- Ba8Ti3Nb4O24 (P-3m1), carriers: electrons: DFT-HSE06 electron mass in HSE06, in the lightest direction 1.07 mₑ, assured density-of-states mass of the electrons in HSE06 1.60 mₑ, complexity factor of the electrons in HSE06 1, assured complexity factor of the electrons in HSE06 1, least vertical distance from the electrons' band to the next, near its edge, in HSE06 0.04 eV, least vertical distance from the electrons' band to the next, near its edge, in HSE06, up to 5 eV 0.04 eV